r2SCAN with HSE06's shift gives a-B<sub>0.43</sub>Al<sub>0.33</sub>Si<sub>0.24</sub>O<sub>0.65</sub>N<sub>0.65</sub> (remark: a learned potential made the glass) a calculated Tauc-plot optical bandgap of 4.96 eV and a RI at 633 nm of 1.768.
r2SCAN+rVV10 gives a-Ta<sub>2</sub>O<sub>5</sub>-GeO<sub>2</sub> (molar ratio 43.9:56.1) (remark: a learned potential made the glass) a density (d) of 6.078 g cm⁻³, a Young's modulus (Y) of 76.2 GPa, an average cation coordination of 5.06, an average bond length of 1.884 Å and a ΔE<sub>f</sub> of -2.56 eV atom⁻¹.
a learned potential predicts that a-Si<sub>0.545</sub>Al<sub>0.405</sub>Y<sub>0.05</sub>O<sub>0.89</sub>N<sub>0.59</sub> has a mass per unit volume of 2.967 g cm⁻³, a number density (ρ<sub>N</sub>) of 83.34 atoms/nm³ and a mean coordination of the cations of 4.24.
DFT-r2SCAN gives amorphous Co<sub>75</sub>Nb<sub>17</sub>Ta<sub>8</sub> alloy (remark: a learned potential made the glass) a density (d) of 9.856 g cm⁻³, an average coordination number of 12.5, an average bond length of 2.618 Å and a ΔE<sub>f</sub> of 0.0652 eV atom⁻¹.
r2SCAN with HSE06's shift gives a-Se<sub>50</sub>Sb<sub>43</sub>Ag<sub>7</sub> (remark: a learned potential made the glass; this method failed a lab check: Tauc gap, between like materials) a calculated Tauc-plot optical bandgap of 0.893 eV.
r2SCAN+rVV10 predicts that a-Si<sub>0.67</sub>B<sub>0.33</sub>O<sub>0.6</sub>N<sub>0.83</sub> (remark: a learned potential made the glass) has a density (d) of 2.589 g cm⁻³, a Young's modulus (Y) of 153 GPa, an average cation coordination of 3.67, an average bond length of 1.629 Å and a ΔE<sub>f</sub> of -1.67 eV atom⁻¹.
r2SCAN with HSE06's shift predicts that amorphous Zr50Bi31Ti19 oxide (remark: a learned potential made the glass) has a calculated Tauc-plot optical bandgap of 3.88 eV and a RI at 633 nm of 2.302.
DFT-r2SCAN predicts that a-SiO<sub>2</sub>-La<sub>2</sub>O<sub>3</sub>-TiO<sub>2</sub> (molar ratio 65.5:21.2:13.3) (remark: a learned potential made the glass) has a total dielectric constant (electronic + ionic) of 12.3.